{"formula": "ULa2O6", "sg": "Fddd", "xc": "r2SCAN", "E_f [eV per atom]": -3.66}
{"formula": "NbLiSeS", "sg": "P6_3mc", "xc": "r2SCAN+rVV10", "atomic volume [Å^3/atom]": 16.8}